Calculated properties

Calculations on CaCu5-type Fe5Gd in P6/mmm, #191 with r2SCAN (remark: metallic, and in good metals electrons carry most of the heat) yield a bulk over shear modulus of 1.86, a longitudinal sound speed of 5.01 km/s, a transverse sound speed of 2.80 km/s, a mean sound speed of 3.12 km/s, a Debye temperature of 376 K and a minimum lattice thermal conductivity of 0.97 W/(m K). With r2SCAN, we obtain for PtCo2Sc3 in P4/mmm, #123 (remark: metallic, and in good metals electrons carry most of the heat) a bulk over shear modulus of 1.79, a longitudinal sound speed of 5.17 km/s, a transverse sound speed of 2.93 km/s, a mean sound speed of 3.25 km/s, a Debye temperature of 382 K and a minimum lattice thermal conductivity of 0.95 W/(m K). Calculations on Ga2SbS4 in P4/nnc, #126 with r2SCAN yield a bulk over shear modulus of 1.20, a longitudinal sound speed of 3.79 km/s, a transverse sound speed of 2.38 km/s, a mean sound speed of 2.62 km/s, a Debye temperature of 270 K and a minimum lattice thermal conductivity of 0.57 W/(m K). With r2SCAN, we obtain for Au2ScCaSi2 in P-6m2, #187 (remark: metallic, and in good metals electrons carry most of the heat) a bulk over shear modulus of 1.63, a longitudinal sound speed of 4.58 km/s, a transverse sound speed of 2.66 km/s, a mean sound speed of 2.95 km/s, a Debye temperature of 328 K and a minimum lattice thermal conductivity of 0.77 W/(m K). Calculations on ilmenite NaSbO3 with r2SCAN yield a bulk over shear modulus of 2.03, a longitudinal sound speed of 5.34 km/s, a transverse sound speed of 2.91 km/s, a mean sound speed of 3.25 km/s, a Debye temperature of 412 K and a minimum lattice thermal conductivity of 1.1 W/(m K). Calculations on Mn4YBaP4 in P4/mmm, #123 with r2SCAN (remark: metallic, and in good metals electrons carry most of the heat) yield a bulk over shear modulus of 1.46, a longitudinal sound speed of 4.81 km/s, a transverse sound speed of 2.88 km/s, a mean sound speed of 3.18 km/s, a Debye temperature of 359 K and a minimum lattice thermal conductivity of 0.84 W/(m K). Calculations on NiTi2B2 in Cmmm, #65 with r2SCAN (remark: metallic, and in good metals electrons carry most of the heat) yield a bulk over shear modulus of 1.41, a longitudinal sound speed of 8.61 km/s, a transverse sound speed of 5.19 km/s, a mean sound speed of 5.74 km/s, a Debye temperature of 782 K and a minimum lattice thermal conductivity of 2.2 W/(m K). Calculations on C2H8Ag2ClN5O3S2 in P-1 with r²SCAN+rVV10 yield a bulk over shear modulus of 2.79, a longitudinal sound speed of 3.23 km/s, a transverse sound speed of 1.59 km/s, a mean sound speed of 1.79 km/s, a Debye temperature of 234 K and a minimum lattice thermal conductivity of 0.69 W/(m K).